formula & symmetry & functional & remark & result \\
\hline
brownmillerite Ca$_2$Al$_2$O$_5$ (010)/cubic BaTe (100) junction & - & r²SCAN+rVV10 & - & work of separation 0.919 J/m²; shortest distance across 2.48 Å; interface dipole 0.478 eV \\
P-6m2 NbN(10-11) on R-3m LaCuO2(01-12) & - & r²SCAN+rVV10 & - & shortest distance across 2.03 Å; interface dipole 1.45 eV \\
face-centered cubic Ag (100)/cubic LiBr (100) junction & - & r²SCAN+rVV10 & this method failed a lab check: work of separation & work of separation 0.406 J/m² \\
In0.5625Al0.25Ga0.1875As/InAs0.25P0.75 on InP(110) & - & HSE06 with spin–orbit coupling & - & electron barrier from the first layer into the second -0.0198 eV; hole barrier from the first layer into the second 0.149 eV; calculated first layer's gap 0.985 eV; calculated second layer's gap 1.11 eV \\
FeCo$_8$ & I4/mmm & r2SCAN & - & density 8.94 g/cm³; cohesive energy 4.70 eV/atom; states at Fermi level 0.71 per eV per atom \\
orthorhombic SrSn (111)/cubic Rb$_2$S (110) junction & - & r²SCAN+rVV10 & - & shortest distance across 2.95 Å; interface dipole 1.80 eV \\
ZrGe/SiGe (100) & - & r²SCAN with HSE06 band edges & - & electron barrier 0.739 eV; hole barrier 0.295 eV \\
cubic ScN (100)/trigonal Tm$_2$O$_2$S (0001) junction & - & r²SCAN+rVV10 & - & work of separation 1.33 J/m²; shortest distance across 2.19 Å; interface dipole -0.294 eV \\
Cmcm Nb2B3(010) on F-43m CdS(110) & - & r²SCAN+rVV10 & - & shortest distance across 2.42 Å; interface dipole -0.596 eV \\
cubic ZnS (110)/cubic antiperovskite Sr$_3$BiN (110) junction & - & r²SCAN+rVV10 & - & work of separation 0.745 J/m²; shortest distance across 2.59 Å; interface dipole 2.30 eV \\
monoclinic SrBi$_2$O$_4$ (100)/α-SrTa$_2$O$_6$ (001) junction & - & r²SCAN+rVV10 & - & work of separation 0.810 J/m²; shortest distance across 1.92 Å; interface dipole -1.75 eV \\
Fm-3m Al(110) on Fd-3m Y2Ti2O7(110) & - & r²SCAN+rVV10 & - & shortest distance across 1.76 Å; interface dipole 1.25 eV \\
hexagonal VB$_2$ (10$\bar{1}$1)/monoclinic YTaO$_4$ (010) junction & - & r²SCAN+rVV10 & - & shortest distance across 2.14 Å; interface dipole 0.720 eV \\
GaSe on MoSi2N4 & - & HSE06 with r²SCAN's spin-orbit shift & - & calculated lower sheet's gap 2.40 eV; calculated upper sheet's gap 2.98 eV \\
NaCl-type InTe (100)/polar orthorhombic ZrO$_2$ (100) junction & - & r²SCAN+rVV10 & - & shortest distance across 2.30 Å; interface dipole -0.295 eV \\
B2 TbZn (110)/trigonal GeO$_2$ (10$\bar{1}$1) junction & - & r²SCAN+rVV10 & - & shortest distance across 2.24 Å; interface dipole -0.595 eV \\